formula & system & functional & Bader charge on the reacting P atom in the transition state [e] & Bader charge on the reacting In atom in the transition state [e] & Bader charge on the reacting Ga atom in the transition state [e] & Bader charge on the reacting C atom in the transition state [e] \\
\hline
otherwise clean InP(110) & reaction Ga(CH3)2* → GaCH3* + CH3* (decomposition of an adsorbed fragment; the group's CH3 moves to a surface In atom that is bonded to its site, and its Ga atom bonds to a surface P atom that is two bonds from its site) at two bonded surface atoms (In-CH3 and P-Ga(CH3)2), 1.47 nm² cell & r2SCAN+rVV10 & -1.02 & 0.99 & 1.11 & -0.49 \\